DFT results

Compound, Space group, Case, Method, Remark, Result
HfTaSi, "Ima2, No. 46", on the lattice of HfZrSi, hybrid DFT (HSE06), -, calculated electronic band gap 0.00 eV
Mn5Al, "P4/mmm, No. 123", -, DFT (r2SCAN), doubtful, density of states N(E) averaged over approximately EF ± 0.2 eV 0.454 states/eV per atom; spin polarisation in the vicinity of the Fermi level 63.77 %; largest on-site spin moment 3.720 μB
TaPt8, "I4/mmm, No. 139", -0.8% uniaxial strain along [100], DFT-PBEsol, -, average volume per atom 15.1 A^3/atom
La3GeS2, "P-3m1, No. 164", -, DFT-PBEsol, -, elastic constant C33 97.09 GPa; elastic constant C44 59.69 GPa; ħω_p (directional average) 2.964 eV; Drude ħω_p (ab-plane component) 2.921 eV; free-carrier plasma energy in the c direction 3.048 eV; mean ρ0 × λ over crystal directions 24.68 10⁻¹⁶ Ω m²